Compound	System	Method	Remark	Result
Si on Ga's site near the interface of amorphous Al2O3 on amorphous InGaZnO4	0.3 Å into the amorphous InGaZnO4 from interface 2, at a site bonded to 5 O	hybrid DFT (HSE06)	one site in one model; a metastable level; the glass itself may hold the carrier; not converged with the cell's size; this method missed its lab check; includes rebonding	vertical level above valence band of amorphous InGaZnO4 (charge +2 to +1) 2.94 eV; relaxation energy after the vertical transition (charge +2 to +1) 2.03 eV; mass-weighted displacement ΔQ between the charge states (+2/+1) 16.2 amu^½ Å
the gas-phase oxidative addition Rh(Me-amd)(CO)2 + N2H4 → Rh(Me-amd)(NH2)2(CO)2	Me-amd: N,N'-dimethylacetamidinate	ωB97M-V//ωB97X-D3(BJ)	this method missed its lab check on activation energies; spin-contaminated	activation enthalpy at 298 K (from separated reactants, singlet path) 209.5 kJ/mol